First-principles data

uncovered (111) face of copper, surface Cu atom (bonded to H and 9 Cu, and to Si of the adsorbate; 0.1 Å above the adsorbate-free surface's top heavy atom) beside the adsorbed product of the step SiH2Cl* → SiH2* + Cl* (earlier: SiH2Cl2 dissociates at its bond to Cl), coverage 1.14 per nm² by RPBE ΔSCF on r2SCAN+rVV10 geometries (remark: its lab check passed, but had no case like this; the product may have lower forms) → Cu 2p3/2 binding energy (referenced to the Fermi level, calibrated to one measured line) 933.03 eV, XPS chemical shift of Cu 2p3/2 from the substrate component 0.22 eV